Calculated properties

formula; case; method; remark; result
gaseous TiCl2(OtBu); name: (tert-butoxo)dichlorotitanium; binary-encounter-Bethe (BEB) theory on Hartree-Fock orbitals with an ωB97M-V threshold; not checked against measurements; "electron collisional ionisation rate coefficient in a Maxwellian plasma with kT_e = 2 eV 3e-16 m³/s; electron collisional ionisation rate coefficient in a Maxwellian plasma with kT_e = 3 eV 2.9e-15 m³/s; electron collisional ionisation rate coefficient in a Maxwellian plasma with kT_e = 5 eV 2.2e-14 m³/s"
gaseous PCl2(NHMe); name: dichloro(methylamino)phosphine; binary-encounter-Bethe (BEB) theory on G0W0 levels//ωB97X-D3(BJ); not checked against measurements; "electron collisional ionisation rate coefficient in a Maxwellian plasma with kT_e = 2 eV 3.8e-16 m³/s; electron collisional ionisation rate coefficient in a Maxwellian plasma with kT_e = 3 eV 3.3e-15 m³/s; electron collisional ionisation rate coefficient in a Maxwellian plasma with kT_e = 5 eV 2.2e-14 m³/s; electron collisional ionisation rate coefficient in a Maxwellian plasma with kT_e = 10 eV 1.1e-13 m³/s"
gaseous InH(OtBu); name: (tert-butoxo)hydridoindium; binary-encounter-Bethe (BEB) theory on G0W0 levels//ωB97X-D3(BJ); not checked against measurements; "electron collisional ionisation rate coefficient in a Maxwellian plasma with kT_e = 2 eV 6.2e-16 m³/s; electron collisional ionisation rate coefficient in a Maxwellian plasma with kT_e = 3 eV 4.3e-15 m³/s; electron collisional ionisation rate coefficient in a Maxwellian plasma with kT_e = 5 eV 2.6e-14 m³/s; electron collisional ionisation rate coefficient in a Maxwellian plasma with kT_e = 10 eV 1.3e-13 m³/s"
gaseous tBu-dad; name: 1,4-di-tert-butyl-1,4-diazabutadiene; binary-encounter-Bethe (BEB) theory on G0W0 levels//ωB97X-D3(BJ); not checked against measurements; "electron collisional ionisation rate coefficient in a Maxwellian plasma with kT_e = 2 eV 6.2e-16 m³/s; electron collisional ionisation rate coefficient in a Maxwellian plasma with kT_e = 3 eV 5.4e-15 m³/s; electron collisional ionisation rate coefficient in a Maxwellian plasma with kT_e = 5 eV 3.8e-14 m³/s; electron collisional ionisation rate coefficient in a Maxwellian plasma with kT_e = 10 eV 2.1e-13 m³/s"
gaseous NbHEt4; name: tetraethylhydridoniobium; binary-encounter-Bethe (BEB) theory on Hartree-Fock orbitals with an ωB97M-V threshold; not checked against measurements; "electron collisional ionisation rate coefficient in a Maxwellian plasma with kT_e = 2 eV 8.3e-16 m³/s; electron collisional ionisation rate coefficient in a Maxwellian plasma with kT_e = 3 eV 6.2e-15 m³/s; electron collisional ionisation rate coefficient in a Maxwellian plasma with kT_e = 5 eV 3.9e-14 m³/s; electron collisional ionisation rate coefficient in a Maxwellian plasma with kT_e = 10 eV 2e-13 m³/s"
gaseous BMe2(NC4H8); name: dimethyl(pyrrolidino)borane; binary-encounter-Bethe (BEB) theory on Hartree-Fock orbitals with an ωB97M-V threshold; not checked against measurements; "electron collisional ionisation rate coefficient in a Maxwellian plasma with kT_e = 2 eV 4e-16 m³/s; electron collisional ionisation rate coefficient in a Maxwellian plasma with kT_e = 3 eV 3.3e-15 m³/s; electron collisional ionisation rate coefficient in a Maxwellian plasma with kT_e = 5 eV 2.3e-14 m³/s; electron collisional ionisation rate coefficient in a Maxwellian plasma with kT_e = 10 eV 1.3e-13 m³/s"
gaseous SiH3(iPr); name: isopropylsilane; binary-encounter-Bethe (BEB) theory on G0W0 levels//ωB97X-D3(BJ); not checked against measurements; "electron collisional ionisation rate coefficient in a Maxwellian plasma with kT_e = 2 eV 2.2e-16 m³/s; electron collisional ionisation rate coefficient in a Maxwellian plasma with kT_e = 3 eV 2.2e-15 m³/s; electron collisional ionisation rate coefficient in a Maxwellian plasma with kT_e = 5 eV 1.7e-14 m³/s; electron collisional ionisation rate coefficient in a Maxwellian plasma with kT_e = 10 eV 9.3e-14 m³/s"
gaseous SiMe(vinyl); name: methyl(vinyl)silicon; binary-encounter-Bethe (BEB) theory on G0W0 levels//ωB97X-D3(BJ); not checked against measurements; "electron collisional ionisation rate coefficient in a Maxwellian plasma with kT_e = 2 eV 6.5e-16 m³/s; electron collisional ionisation rate coefficient in a Maxwellian plasma with kT_e = 3 eV 4.1e-15 m³/s; electron collisional ionisation rate coefficient in a Maxwellian plasma with kT_e = 5 eV 2.2e-14 m³/s; electron collisional ionisation rate coefficient in a Maxwellian plasma with kT_e = 10 eV 1e-13 m³/s"
gaseous SiHMe2Cl; name: chlorodimethylsilane; binary-encounter-Bethe (BEB) theory on G0W0 levels//ωB97X-D3(BJ); not checked against measurements; "electron collisional ionisation rate coefficient in a Maxwellian plasma with kT_e = 2 eV 2.1e-16 m³/s; electron collisional ionisation rate coefficient in a Maxwellian plasma with kT_e = 3 eV 2.2e-15 m³/s; electron collisional ionisation rate coefficient in a Maxwellian plasma with kT_e = 5 eV 1.6e-14 m³/s; electron collisional ionisation rate coefficient in a Maxwellian plasma with kT_e = 10 eV 9.2e-14 m³/s"
gaseous GaF3(thf); name: trifluoro(tetrahydrofuran)gallium; binary-encounter-Bethe (BEB) theory on G0W0 levels//ωB97X-D3(BJ); not checked against measurements; "electron collisional ionisation rate coefficient in a Maxwellian plasma with kT_e = 2 eV 1e-16 m³/s; electron collisional ionisation rate coefficient in a Maxwellian plasma with kT_e = 3 eV 1.3e-15 m³/s; electron collisional ionisation rate coefficient in a Maxwellian plasma with kT_e = 5 eV 1.3e-14 m³/s; electron collisional ionisation rate coefficient in a Maxwellian plasma with kT_e = 10 eV 8.8e-14 m³/s"
gaseous Si(OEt)2; name: diethoxosilicon; binary-encounter-Bethe (BEB) theory on G0W0 levels//ωB97X-D3(BJ); not checked against measurements; "electron collisional ionisation rate coefficient in a Maxwellian plasma with kT_e = 2 eV 4.1e-16 m³/s; electron collisional ionisation rate coefficient in a Maxwellian plasma with kT_e = 3 eV 3.4e-15 m³/s; electron collisional ionisation rate coefficient in a Maxwellian plasma with kT_e = 5 eV 2.3e-14 m³/s; electron collisional ionisation rate coefficient in a Maxwellian plasma with kT_e = 10 eV 1.2e-13 m³/s"
gaseous SnMe3(dmae); name: (2-dimethylaminoethoxo)trimethyltin; binary-encounter-Bethe (BEB) theory on G0W0 levels//ωB97X-D3(BJ); not checked against measurements; "electron collisional ionisation rate coefficient in a Maxwellian plasma with kT_e = 2 eV 7.9e-16 m³/s; electron collisional ionisation rate coefficient in a Maxwellian plasma with kT_e = 3 eV 6.2e-15 m³/s; electron collisional ionisation rate coefficient in a Maxwellian plasma with kT_e = 5 eV 4e-14 m³/s; electron collisional ionisation rate coefficient in a Maxwellian plasma with kT_e = 10 eV 2.1e-13 m³/s"
gaseous Ir(allyl)2; name: bis(allyl)iridium; binary-encounter-Bethe (BEB) theory on G0W0 levels//ωB97X-D3(BJ); not checked against measurements; "electron collisional ionisation rate coefficient in a Maxwellian plasma with kT_e = 2 eV 1.5e-15 m³/s; electron collisional ionisation rate coefficient in a Maxwellian plasma with kT_e = 3 eV 9e-15 m³/s; electron collisional ionisation rate coefficient in a Maxwellian plasma with kT_e = 5 eV 4.6e-14 m³/s; electron collisional ionisation rate coefficient in a Maxwellian plasma with kT_e = 10 eV 2e-13 m³/s"
gaseous Rh(Me-amd); name: (N,N'-dimethylacetamidinato)rhodium; binary-encounter-Bethe (BEB) theory on G0W0 levels//ωB97X-D3(BJ); "not checked against measurements; a ground state's spin is unsure"; "electron collisional ionisation rate coefficient in a Maxwellian plasma with kT_e = 2 eV 2.9e-15 m³/s; electron collisional ionisation rate coefficient in a Maxwellian plasma with kT_e = 3 eV 1.3e-14 m³/s; electron collisional ionisation rate coefficient in a Maxwellian plasma with kT_e = 5 eV 5.7e-14 m³/s; electron collisional ionisation rate coefficient in a Maxwellian plasma with kT_e = 10 eV 2.2e-13 m³/s"
gaseous Mg(NMe2); name: (dimethylamido)magnesium; binary-encounter-Bethe (BEB) theory on G0W0 levels//ωB97X-D3(BJ); not checked against measurements; "electron collisional ionisation rate coefficient in a Maxwellian plasma with kT_e = 2 eV 1.3e-15 m³/s; electron collisional ionisation rate coefficient in a Maxwellian plasma with kT_e = 3 eV 6.7e-15 m³/s; electron collisional ionisation rate coefficient in a Maxwellian plasma with kT_e = 5 eV 2.9e-14 m³/s; electron collisional ionisation rate coefficient in a Maxwellian plasma with kT_e = 10 eV 1.1e-13 m³/s"
gaseous FeH(CO)3; name: tricarbonylhydridoiron; binary-encounter-Bethe (BEB) theory on G0W0 levels//ωB97X-D3(BJ); not checked against measurements; "electron collisional ionisation rate coefficient in a Maxwellian plasma with kT_e = 2 eV 4.1e-16 m³/s; electron collisional ionisation rate coefficient in a Maxwellian plasma with kT_e = 3 eV 2.7e-15 m³/s; electron collisional ionisation rate coefficient in a Maxwellian plasma with kT_e = 5 eV 1.6e-14 m³/s; electron collisional ionisation rate coefficient in a Maxwellian plasma with kT_e = 10 eV 8.2e-14 m³/s"
gaseous MgCp(SMe); name: (cyclopentadienyl)(methanethiolato)magnesium; binary-encounter-Bethe (BEB) theory on G0W0 levels//ωB97X-D3(BJ); not checked against measurements; "electron collisional ionisation rate coefficient in a Maxwellian plasma with kT_e = 2 eV 1.2e-15 m³/s; electron collisional ionisation rate coefficient in a Maxwellian plasma with kT_e = 3 eV 7.5e-15 m³/s; electron collisional ionisation rate coefficient in a Maxwellian plasma with kT_e = 5 eV 4e-14 m³/s; electron collisional ionisation rate coefficient in a Maxwellian plasma with kT_e = 10 eV 1.8e-13 m³/s"
gaseous VMe3; name: trimethylvanadium; binary-encounter-Bethe (BEB) theory on Hartree-Fock orbitals with an ωB97M-V threshold; not checked against measurements; electron collisional ionisation rate coefficient in a Maxwellian plasma with kT_e = 2 eV 4.7e-16 m³/s
gaseous InCl2(Me-amd); name: dichloro(N,N'-dimethylacetamidinato)indium; binary-encounter-Bethe (BEB) theory on G0W0 levels//ωB97X-D3(BJ); not checked against measurements; "electron collisional ionisation rate coefficient in a Maxwellian plasma with kT_e = 2 eV 6.4e-16 m³/s; electron collisional ionisation rate coefficient in a Maxwellian plasma with kT_e = 3 eV 5.3e-15 m³/s; electron collisional ionisation rate coefficient in a Maxwellian plasma with kT_e = 5 eV 3.4e-14 m³/s; electron collisional ionisation rate coefficient in a Maxwellian plasma with kT_e = 10 eV 1.8e-13 m³/s"
gaseous HONO; name: nitrous acid; binary-encounter-Bethe (BEB) theory on G0W0 levels//ωB97X-D3(BJ); not checked against measurements; "electron collisional ionisation rate coefficient in a Maxwellian plasma with kT_e = 2 eV 3.7e-17 m³/s; electron collisional ionisation rate coefficient in a Maxwellian plasma with kT_e = 3 eV 4.1e-16 m³/s; electron collisional ionisation rate coefficient in a Maxwellian plasma with kT_e = 5 eV 3.6e-15 m³/s; electron collisional ionisation rate coefficient in a Maxwellian plasma with kT_e = 10 eV 2.4e-14 m³/s"
gaseous GeMe3(O2CH); name: (formato)trimethylgermane; binary-encounter-Bethe (BEB) theory on G0W0 levels//ωB97X-D3(BJ); not checked against measurements; "electron collisional ionisation rate coefficient in a Maxwellian plasma with kT_e = 2 eV 2.7e-16 m³/s; electron collisional ionisation rate coefficient in a Maxwellian plasma with kT_e = 3 eV 2.7e-15 m³/s; electron collisional ionisation rate coefficient in a Maxwellian plasma with kT_e = 5 eV 2e-14 m³/s; electron collisional ionisation rate coefficient in a Maxwellian plasma with kT_e = 10 eV 1.1e-13 m³/s"
gaseous SnF3(OH); name: trifluoro(hydroxo)tin; binary-encounter-Bethe (BEB) theory on G0W0 levels//ωB97X-D3(BJ); not checked against measurements; "electron collisional ionisation rate coefficient in a Maxwellian plasma with kT_e = 2 eV 2.8e-17 m³/s; electron collisional ionisation rate coefficient in a Maxwellian plasma with kT_e = 3 eV 4.5e-16 m³/s; electron collisional ionisation rate coefficient in a Maxwellian plasma with kT_e = 5 eV 4.9e-15 m³/s; electron collisional ionisation rate coefficient in a Maxwellian plasma with kT_e = 10 eV 3.8e-14 m³/s"
gaseous RuCp(SiH3)(CO); name: carbonyl(cyclopentadienyl)(silyl)ruthenium; binary-encounter-Bethe (BEB) theory on G0W0 levels//ωB97X-D3(BJ); not checked against measurements; "electron collisional ionisation rate coefficient in a Maxwellian plasma with kT_e = 2 eV 1.3e-15 m³/s; electron collisional ionisation rate coefficient in a Maxwellian plasma with kT_e = 3 eV 8.2e-15 m³/s; electron collisional ionisation rate coefficient in a Maxwellian plasma with kT_e = 5 eV 4.4e-14 m³/s; electron collisional ionisation rate coefficient in a Maxwellian plasma with kT_e = 10 eV 2e-13 m³/s"
gaseous AsFCl; name: chlorofluoroarsenic; binary-encounter-Bethe (BEB) theory on G0W0 levels//ωB97X-D3(BJ); not checked against measurements; "electron collisional ionisation rate coefficient in a Maxwellian plasma with kT_e = 2 eV 2e-16 m³/s; electron collisional ionisation rate coefficient in a Maxwellian plasma with kT_e = 3 eV 1.6e-15 m³/s; electron collisional ionisation rate coefficient in a Maxwellian plasma with kT_e = 5 eV 1e-14 m³/s; electron collisional ionisation rate coefficient in a Maxwellian plasma with kT_e = 10 eV 5.5e-14 m³/s"